orthorhombic ScZrVMn intermetallic (Pmmm) / GGA-PBE (remark: not the ground state) / density of states within about 0.2 eV of the Fermi level 1.270 states/eV per atom / mean Fermi velocity 2.268 10⁵ m/s / spin polarisation near the Fermi level -52.79 % / largest spin moment on one atom 2.709 μB